Compound & Space group & Method & Calculated VBM–CBM gap [eV] \\
\hline
HfTaNb2C4 & Cmmm & DFT (PBE) & 0.0 \\